Task: estimate the vdW-DF2 result for the (11-20) facet of hexagonal CeGa2 (P6/mmm) (4.2 Å slab).
Answer: total magnetic moment per atom 0.5 μB/atom

Task: estimate the r²SCAN+D3(BJ) result for a two-dimensional (2D) nanosheet of rhombohedral In2S2Se (R-3m) (number of layers: 1).
Answer: E_f -0.7 eV per atom